Simulation summary

YNi3P3 (I4/mmm); PBEsol; average volume per atom: 14.2 Å³/atom